{"formula": "an O vacancy holding one H in amorphous In-Ga-Zn oxide (In:Ga:Zn = 3:1:1)", "xc": "HISS", "remark": "a learned potential made the glass; not checked against measurements; leaves out sites that trap nothing; some of its traps are shallow in r2SCAN, and may ionise in a larger cell", "standard deviation of the (+1/-1) charge transition level over sites [eV]": 0.38, "spread (1σ) of the +1/-1 defect transition level over sites, once any downhill hop has occurred in each charge state [eV]": 0.34}
{"formula": "α-Si3N4", "case": "point defect Pb_{Si}, Wyckoff 6c, CN = 4 (N), d_avg = 1.74 Å", "xc": "DD-RSH-CAM", "remark": "spin-orbit coupling matters here, and is left out", "E(0/2−) - E_VBM [eV]": 4.18, "E_CBM - E(0/2−) [eV]": 3.07}
{"formula": "Hf(NEtMe)4 adsorbed on bare Si(100), with buckled dimers (p(2×2))", "case": "adsorbed as the whole molecule, 0.42 per square nanometre", "xc": "ωB97M-V//r2SCAN+rVV10", "remark": "the same calculation in r2SCAN+rVV10 missed its lab check", "adsorption energy (negative if bound) [eV]": -4.58}
{"formula": "gas-phase reaction Pd(CO)3 → Pd(CO)2 + CO", "xc": "a collision-limit estimate on r2SCAN-D4//PBE0-D3(BJ)", "remark": "not checked against measurements", "upper limit of log10 k∞ (k∞ in s⁻¹) at 200 °C": 7.2, "upper limit of log10 k∞ (k∞ in s⁻¹) at 300 °C": 9.0, "upper limit of log10 k∞ (k∞ in s⁻¹) at 400 °C": 10.3}
{"formula": "interstitial O in amorphous InGaZnO4 of low density (5.24 g/cm³)", "case": "at a site where it rests at charge 0 as a peroxide ion, with O bonded to Ga at 1.87 Å, Zn at 2.11 Å, and O bonded to Ga at 1.91 Å, In at 2.54 Å, Fermi level at the conduction band minimum, against ½O2", "xc": "HISS", "remark": "a learned potential made the glass; not checked against measurements, and a related check on crystals missed; one site in one model", "energy of formation for charge state 0 [eV]": 1.27, "energy of formation for charge state -2 [eV]": -2.03}
{"formula": "bare Mo(110)", "case": "reaction Mo(NMe2)4 → Mo(NMe2)3* + NMe2* (Mo(NMe2)4 = tetrakis(dimethylamido)molybdenum) at a full inhibitor layer of bis(dimethylamino)dimethylsilane (bound by SiMe2(NMe2)2 → SiC6H17N2* + ½ H2; 2.0 per nm²), less one molecule per cell,, 1.54 nm² cell, gas at 10 Pa", "xc": "transition-state theory on r2SCAN+rVV10", "remark": "not checked against measurements; from a constrained structure, not a true saddle; the inhibitors move aside, over an unknown barrier; with estimated vibrations", "Arrhenius activation energy for reaction from the adsorbed state (250 °C) [eV]": 0.33, "log10(A / s⁻¹) for the reaction from the adsorbed state at 250 °C": 13.1, "decadic logarithm of the rate coefficient in s⁻¹ for reaction out of the adsorbed state at 250 °C": 9.9, "decadic logarithm of the reverse reaction rate constant, k in s⁻¹, at 250 °C": 6.8, "log10 of the forward rate per site in s⁻¹ at 250 °C, ignoring the reverse reaction": 4.1}
{"formula": "gaseous Mo(NtBu)Cl", "case": "name: (tert-butylimido)chloromolybdenum", "xc": "binary-encounter-Bethe (BEB) theory on Hartree-Fock orbitals with an ωB97M-V threshold", "remark": "not checked against measurements; Hartree-Fock's electronic state may differ from DFT's", "total electron impact ionisation cross-section at 50 eV [Å²]": 18.6, "total electron impact ionisation cross-section at 70 eV [Å²]": 19.7, "total electron impact ionisation cross-section at 100 eV [Å²]": 19.2, "total electron impact ionisation cross-section at 200 eV [Å²]": 15.3, "total electron impact ionisation cross-section at 500 eV [Å²]": 9.01, "total electron impact ionisation cross-section at 1000 eV [Å²]": 5.47}
{"formula": "gaseous MoO2F", "case": "name: fluorodioxomolybdenum", "xc": "ωB97X-D3(BJ)", "distance from central Mo to ligand O [angstrom]": 1.671, "Mo–F distance [angstrom]": 1.863, "F-Mo-O bond angle [deg]": 119, "angle between two Mo–O bonds [deg]": 111}
{"formula": "cleavage of a bond to I in SiI2N(C(CH3)(NCH3))(CH3)* forming SiIN(C(CH3)(NCH3))(CH3)* and I* on CoSi(100) terminated by a mixed Co/Si layer", "xc": "rev-vdW-DF2", "remark": "the saddle has no imaginary mode on a rigid slab", "silicon-iodine distance in the activated complex (bond being broken) [angstrom]": 3.03, "net Bader charge of the adsorbate at the transition state [e]": -0.65, "ZPVE correction to the forward barrier height [eV]": -0.02}
{"formula": "(001)-oriented monoclinic HfO2 on amorphous SiO2", "case": "O atom (bonded to 2 Si at 1.60 to 1.61 Å with an angle of 142°; 6.7 Å into the amorphous SiO2 from the interface) in a stack", "xc": "HSE06 ΔSCF", "remark": "atoms' shifts narrowly missed their lab check; one small model of the interface; includes this model's interface dipole", "O 1s core-level shift relative to the mean binding energy inside the monoclinic HfO2 [eV]": 1.77}
{"formula": "SiI2CH3* dissociation to CH3* and SiI2* on the silicon-terminated (021) surface of C49-phase TiSi2 (a < c < b setting)", "xc": "r2SCAN+rVV10//rev-vdW-DF2", "remark": "not checked against measurements; an adsorbate has partly split", "ΔEr (each adsorbed species calculated separately) [eV]": -0.33}
{"formula": "layer of atomic O on the Si-terminated Mo3Si(110) surface", "case": "O at a coverage of 4.4 × 10¹⁸ atoms m⁻²", "xc": "r2SCAN+rVV10 on rescaled rev-vdW-DF2 geometries", "remark": "the same calculation in rev-vdW-DF2 missed its lab check on pure metals", "mean adsorption energy per O atom (O taken from gaseous H2O minus H2, negative if exothermic) [eV]": -0.83}
{"formula": "solid InF3", "sg": "R-3c", "case": "etch reaction InF3(s) + 2 pyridine(g) → InF3(py)2(g) (py = pyridine)", "xc": "HSE06-D3(BJ)//r2SCAN+rVV10", "remark": "only r2SCAN+rVV10 has a lab check's verdict", "overall reaction energy per atom removed [eV]": 0.64}
{"formula": "VSi2 (vanadium silicide)", "sg": "P6_222", "case": "oxygen displaced off-center from the vanadium lattice site", "xc": "RPBE + defect scattering theory", "remark": "not checked against measurements; only the initial slope, as a whole at.% may add far less", "Tr(Δρ0)/(3c) (c → 0) [μΩ cm per at.%]": 74.4}
{"formula": "ZrO2 (zirconium oxide)", "sg": "Pca2_1", "case": "point defect F_{O}, 4a Wyckoff site, 3 Zr + 1 O neighbours at a mean 2.23 Å, growth conditions most favourable to the defect, Δμ_F = -4.95 eV, Δμ_O = -5.37 eV", "xc": "r2SCAN with HSE06 band edges", "remark": "not checked against measurements", "defect formation energy of the +1 charge state for EF at the valence band edge [eV]": -4.25, "formation energy with the Fermi level at midgap [eV]": -1.50}
{"formula": "O-deficient orthorhombic Pca2_1 Hf0.5Zr0.5O2 with uncompensated vacancies on 1.56% of the O sites", "case": "(111) thin film under 0% epitaxial strain, equal biaxial, one Hf16Zr16O63 SQS supercell, single-domain, Cartesian 1 along the longest lattice vector of the polar cell, 3 along +P with fluorite as the zero of polarization", "xc": "r2SCAN+rVV10", "remark": "not checked against measurements", "piezoelectric stress coefficient e33 [C m⁻²]": -1.68, "piezoelectric stress coefficient e31 [C m⁻²]": -1.52, "piezoelectric stress coefficient e32 [C m⁻²]": -1.62, "piezoelectric stress coefficient e15 [C m⁻²]": -0.22, "piezoelectric stress coefficient e24 [C m⁻²]": 0.68}